Computed values

When the (0 1 0) facet of Y5Se3 (space group Pnma) is calculated with r2SCAN meta-GGA, the work function is 2.84 eV.

We ran r2SCAN meta-GGA on Fe5B6 (space group Cmmm) (remark: another defect is cheaper) and found that its lowest formation energy of an A_B + B_A antisite defect pair is 3.76 eV.